Simulation summary

Compound	Symmetry	Method	Density [g/cm³]	Energy above competing phases [meV/atom]	Cohesive energy [eV/atom]
trigonal MgCdS2	P3m1, trigonal	r2SCAN+rVV10	3.52	28	3.53